We ran detailed balance with unit sticking on rev-vdW-DF2 on Hhfac adsorbed on Al-terminated θ-CuAl2(001) (Hhfac: hexafluoroacetylacetone (enol)) (remark: this method missed its lab check on binding energies) and found that its log₁₀ of the desorption rate coefficient in s⁻¹ at 200 °C is -12.4, its log₁₀ of the desorption rate coefficient in s⁻¹ at 300 °C is -6.8 and its log₁₀ of the desorption rate coefficient in s⁻¹ at 400 °C is -3.0.
We ran detailed balance with unit sticking on rev-vdW-DF2 on adsorbed SiH₃CH₃ on Cu(111) (remark: this method missed its lab check on binding energies) and found that its log₁₀ of the desorption rate coefficient in s⁻¹ at 200 °C is 11.7, its log₁₀ of the desorption rate coefficient in s⁻¹ at 300 °C is 12.4 and its log₁₀ of the desorption rate coefficient in s⁻¹ at 400 °C is 12.8.
When cyclo[CH₂CH₂CH₂CH₂CH₂]* on Si-terminated TaSi₂(101̄2) is calculated with detailed balance with unit sticking on r2SCAN+rVV10//rev-vdW-DF2 (remark: the same calculation in rev-vdW-DF2 missed its lab check on binding energies), the log₁₀ of the desorption rate coefficient in s⁻¹ at 200 °C is 11.4, the log₁₀ of the desorption rate coefficient in s⁻¹ at 300 °C is 12.0 and the log₁₀ of the desorption rate coefficient in s⁻¹ at 400 °C is 12.4.
When adsorbed WO₂Cl₂ on W(110) is calculated with detailed balance with unit sticking on r2SCAN+rVV10//rev-vdW-DF2 (remark: the same calculation in rev-vdW-DF2 missed its lab check on binding energies; a pose with a barely broken bond is lower; some starts fell apart, so it may be short-lived), the log₁₀ of the desorption rate coefficient in s⁻¹ at 200 °C is -30.6, the log₁₀ of the desorption rate coefficient in s⁻¹ at 300 °C is -22.2 and the log₁₀ of the desorption rate coefficient in s⁻¹ at 400 °C is -16.3.
We ran detailed balance with unit sticking on optB88-vdW//rev-vdW-DF2 on SiBr₄ on Si-terminated NbSi₂(101̄2) (remark: the same calculation in rev-vdW-DF2 missed its lab check on binding energies) and found that its log₁₀ of the desorption rate coefficient in s⁻¹ at 200 °C is 10.5, its log₁₀ of the desorption rate coefficient in s⁻¹ at 300 °C is 11.5 and its log₁₀ of the desorption rate coefficient in s⁻¹ at 400 °C is 12.1.
We ran detailed balance with unit sticking on r2SCAN+rVV10//rev-vdW-DF2 on (CH3)2NNH2 adsorbed on N-terminated ε-TaN(10-11) (remark: the same calculation in rev-vdW-DF2 missed its lab check on binding energies) and found that its log₁₀ of the desorption rate coefficient in s⁻¹ at 200 °C is -5.5, its log₁₀ of the desorption rate coefficient in s⁻¹ at 300 °C is -1.5 and its log₁₀ of the desorption rate coefficient in s⁻¹ at 400 °C is 1.3.
When SiFI3 adsorbed on Ni-terminated δ-Ni2Si(100) (axes b < a < c) is calculated with detailed balance with unit sticking on optB88-vdW//rev-vdW-DF2 (remark: the same calculation in rev-vdW-DF2 missed its lab check on binding energies), the log₁₀ of the desorption rate coefficient in s⁻¹ at 200 °C is -1.3, the log₁₀ of the desorption rate coefficient in s⁻¹ at 300 °C is 1.9 and the log₁₀ of the desorption rate coefficient in s⁻¹ at 400 °C is 4.1.
We ran detailed balance with unit sticking on optB88-vdW//rev-vdW-DF2 on Rh(CH₂CHCH₂)(CO)₂ adsorbed on RhAl(110) exposing both Al and Rh atoms (remark: the same calculation in rev-vdW-DF2 missed its lab check on binding energies) and found that its log₁₀ of the desorption rate coefficient in s⁻¹ at 200 °C is -11.4, its log₁₀ of the desorption rate coefficient in s⁻¹ at 300 °C is -6.2 and its log₁₀ of the desorption rate coefficient in s⁻¹ at 400 °C is -2.6.
When adsorbed SiF₂ on Ru(0001) is calculated with detailed balance with unit sticking on r2SCAN+rVV10//rev-vdW-DF2 (remark: the same calculation in rev-vdW-DF2 missed its lab check on binding energies), the log₁₀ of the desorption rate coefficient in s⁻¹ at 200 °C is -17.6, the log₁₀ of the desorption rate coefficient in s⁻¹ at 300 °C is -11.7 and the log₁₀ of the desorption rate coefficient in s⁻¹ at 400 °C is -7.6.
We ran detailed balance with unit sticking on optB88-vdW//rev-vdW-DF2 on Ru(C6H6)(chd) adsorbed on Al-terminated RuAl(100) (chd: 1,3-cyclohexadiene) (remark: the same calculation in rev-vdW-DF2 missed its lab check on binding energies) and found that its log₁₀ of the desorption rate coefficient in s⁻¹ at 200 °C is 9.9, its log₁₀ of the desorption rate coefficient in s⁻¹ at 300 °C is 11.1 and its log₁₀ of the desorption rate coefficient in s⁻¹ at 400 °C is 12.0.
When Al(EtCp)I2 adsorbed on Al/Co-terminated CoAl(110) is calculated with detailed balance with unit sticking on optB88-vdW//rev-vdW-DF2 (remark: the same calculation in rev-vdW-DF2 missed its lab check on binding energies; a bond is so stretched that an adsorbate may be little more than its pieces; some starts fell apart, so it may be short-lived), the log₁₀ of the desorption rate coefficient in s⁻¹ at 200 °C is -21.3, the log₁₀ of the desorption rate coefficient in s⁻¹ at 300 °C is -14.2 and the log₁₀ of the desorption rate coefficient in s⁻¹ at 400 °C is -9.2.
When WOF₄ adsorbed on Si-terminated t-WSi₂(112) is calculated with detailed balance with unit sticking on r2SCAN+rVV10//rev-vdW-DF2 (remark: the same calculation in rev-vdW-DF2 missed its lab check on binding energies), the log₁₀ of the desorption rate coefficient in s⁻¹ at 200 °C is 10.1, the log₁₀ of the desorption rate coefficient in s⁻¹ at 300 °C is 11.1 and the log₁₀ of the desorption rate coefficient in s⁻¹ at 400 °C is 11.7.